Calculated properties

According to DFT (PBEsol), a (110)-oriented surface of zincblende Si₀.₅Ge₀.₅ (film thickness: 5.9 Å, termination: H) has an ionization potential (IP) of 4.67 eV.